perovskite BaZrO3 with 1 Al for Zr and 1 Nb for Zr in 8 formula units, lowest arrangement found, stress-free, space group Pm-3m, pseudocubic axes a ≤ b ≤ c by r2SCAN+rVV10 (remark: this method missed its lab check) => soft-mode frequency along the a axis 97 cm^-1, ω_soft (E ∥ b) 97 cm^-1, polar soft-mode frequency ω_SM along c 97 cm^-1, fraction of the a-axis ionic permittivity due to the soft mode 0.45, soft-mode share of the b-axis lattice permittivity 0.45, soft-mode fraction of the ionic dielectric tensor component ε_ion,cc 0.45